Within DFT-HSE06, CaY2SnO6 (R3) is found to have a lowest optical phonon at the zone centre (negative if imaginary) of 151.0 cm⁻¹.